Calculated properties

Fe3Co10Mn (P3m1); PET-OMat-S (machine-learned potential); bulk modulus B 94 GPa
CdHgSTe (P3m1); PBE; bulk modulus B 39 GPa
HfNbN2 (P-6m2); PBE; atomic volume 11.2 Å³/atom
Al4B4N4As3P (P-6m2), +3% biaxial strain in the (0001) plane; r²SCAN+D3(BJ)-ATM (remark: without LO-TO splitting); ω_max(Γ) 909 cm⁻¹